Calculated properties

compound  symmetry  system  method  result
rhombohedral sodium bismuthate  R3c  temperature: 300  Boltzmann equation in PET-MAD, on a structure that the potential relaxed and DFT didn't  MLIP-BTE ⟨κ_lat⟩ at room temperature 4.63 W/(m K); MLIP-BTE lattice thermal conductivity κL in the best-conducting direction at room temperature 4.68 W/(m K); lattice contribution to the thermal conductivity at room temperature, minimized over direction (Boltzmann equation, ML interatomic potential) 4.60 W/(m K); highest-to-lowest directional ratio of lattice thermal conductivity κl at room temperature obtained by solving the BTE with a machine learning potential (MLP) 1.02; isotopically pure mean κL at room temperature (MLIP, BTE) 4.63 W/(m K); mean ratio of phonon linewidth to phonon frequency at room temperature from the Boltzmann equation with MLIP force constants 3.2 %
rhombohedral Tm₂LiPS₂  R3m  temperature: 300  Boltzmann equation in PET-OMat, on a structure that the potential relaxed and DFT didn't  MLIP-BTE ⟨κ_lat⟩ at room temperature 5.12 W/(m K); MLIP-BTE lattice thermal conductivity κL in the best-conducting direction at room temperature 6.97 W/(m K); lattice contribution to the thermal conductivity at room temperature, minimized over direction (Boltzmann equation, ML interatomic potential) 1.43 W/(m K); highest-to-lowest directional ratio of lattice thermal conductivity κl at room temperature obtained by solving the BTE with a machine learning potential (MLP) 4.86; isotopically pure mean κL at room temperature (MLIP, BTE) 5.14 W/(m K)